- AuAg3Ba2 (Fmmm): r²SCAN states at the Fermi level per eV per atom of its element (Ba 5d) 0.46, states at the Fermi level per eV per atom of its element (Ag 4d) 0.021, states at the Fermi level per eV per atom of its element (Au 5d) 0.032
- Y2Ga3Al (Fmmm): r²SCAN states at the Fermi level per eV per atom of its element (Y 4d) 0.74, states at the Fermi level per eV per atom of its element (Ga 4s) 0.013, states at the Fermi level per eV per atom of its element (Ga 4p) 0.18, states at the Fermi level per eV per atom of its element (Al 3p) 0.20